Simulation summary

The (101) surface of La3Cu4P4O2 (I4/mmm) (11.8 Å film) was studied in MACE-MPA-0 (machine-learned potential), where its surface energy equals 0.9 J/m².
monoclinic ordered In0.25Al0.75P0.75Sb0.25 (Pm, No. 6) was studied in PBEsol, where its hole mass (harmonic mean over directions) equals 0.234 m_e, its shear modulus (Hill average) equals 35.98 GPa, its Young's modulus (Hill average) equals 92.19 GPa, its highest zone-centre vibration of the computed cell equals 423.1 cm⁻¹, its Poisson's ratio (Hill average) equals 0.281 and its Vickers hardness (empirical estimate) equals 5.432 GPa.